Computed values

According to r2SCAN+U+rVV10, the (101) surface of LiCrGeO4 in Imma (remark: about 0.4 eV more on a face of like energy) has a semi-local DFT electron affinity (EA) of 2.45 eV and an IE (semilocal DFT) of 5.61 eV.

At the DFT (r2SCAN) level, the Fe3GaNi6(10-2) surface in P2_1/m shows a surface formation energy of 2.3 J/m^2.

According to DFT (r2SCAN), B2MnMo in Amm2 has an incompressibility of 256 GPa.

At the the study of a defect in HSE06 (in r2SCAN's lattice) level, a cobalt substitutional on cadmium (CoCd) in Cd2OS in I-42d shows a HSE06 donor ionization energy of 0.89 eV and a HSE06-calculated depth ΔE of the deepest defect level from the closer of Ec and Ev of 0.45 eV.

According to hybrid DFT (HSE06), manganese dichloride in P-3m1 has a computed VBM–CBM gap of 5.2 eV.

According to the study of a defect (r2SCAN, against HSE06's band edges), a cobalt substitutional on germanium (CoGe) in GaGeO3 in P-31m has a ΔEf of the defect at midgap under optimal growth conditions for its formation of 3.05 eV.

According to DFT (r2SCAN), the Pd2SrZn2(101) surface in I4/mmm has a work function φ of 2.9 eV.

According to r2SCAN+rVV10, alpha-gallia in R-3c has a formation energy from the elements of -2.1 eV atom⁻¹. Measurements on Ga2O3 (C2/m) find a formation enthalpy of -2.257 eV/atom (298.15 K).

According to DFT (r2SCAN), the (30-31) surface of ScNi5 in P6/mmm has a surface formation energy of 2.2 J/m^2.

According to r2SCAN+rVV10, K2AgP in Cmcm has a density ρ of 3.29 g/cm³, a formation energy ΔEcp relative to the most competing phases of -45 meV/atom and an E_coh per atom of 2.58 eV atom⁻¹.

At the DFT (r2SCAN) level, AlCo4Mn3 in Im-3m shows a volume of 11 Å^3/atom.

At the r2SCAN+rVV10 level, the BaP2Sn2(001) surface in P4_2mc (remark: may be polar) shows a surface formation energy of 0.7 J/m^2.

At the DFT (r2SCAN) level, ordered ZnSe0.75S0.25 in R3m shows a formation energy from the elements of -0.9 eV atom⁻¹.

At the DFT (r2SCAN) level, a neutral missing nitrogen atom (VN) in CoNSr in P4_2/mmc shows a total magnetic moment difference (cell with one vacancy minus perfect cell) of 0.52 μ_B.

At the r2SCAN, against HSE06's band edges level, a chromium substitutional on silver (CrAg) in Ag2GeS2Se in Cmc2_1 shows an EC − ED of 0.47 eV and a deepest defect transition level, from the nearer of the VBM and CBM of 0.47 eV.

According to RPBE, the NiW(001) surface in P2_1/m has a DFT-RPBE adsorption energy E_ads of H of -0.547 eV.

At the DFT (r2SCAN) level, GeHgIn2N4 in I-42m shows a density ρ of 7.99 g/cm³, a formation energy ΔEcp relative to the most competing phases of 181 meV/atom, an E_coh per atom of 3.46 eV atom⁻¹ and a N(EF) of 0.00 per eV per atom.

At the DFT (r2SCAN) level, Al15Ir24La8Sn in Cmm2 shows a net spin moment of 0.0 μB per atom.

According to DFT (r2SCAN), BIr6Y2 in Fm-3m has a formation energy from the elements of -0.7 eV atom⁻¹.

According to DFT (r2SCAN), caesium metaphosphate in Pnma has a density ρ of 3.55 g/cm³, a formation energy ΔEcp relative to the most competing phases of 13 meV/atom and an E_coh per atom of 4.96 eV atom⁻¹.

At the DFT (r2SCAN) level, La2Pt2Bi in P4/mbm shows a G-modulus of 26 GPa and an elastic modulus of 71 GPa.

At the DFT (r2SCAN) level, a neutral N vacancy in Tm4HfN5 in I4/m (remark: 4f moments left out) shows a total magnetic moment difference (cell with one vacancy minus perfect cell) of 0.00 μ_B.

According to G0W0 with the Bethe-Salpeter equation (from r2SCAN), K2SnP2 in Ibam (remark: estimated for the indirect exciton, with the direct one at 2.13 eV) has a computed optical energy gap from BSE on top of G0W0 of 1.99 eV.

According to DFT (r2SCAN), Pt7Ru in Fm-3m has a net spin moment of 0.0 μB per atom.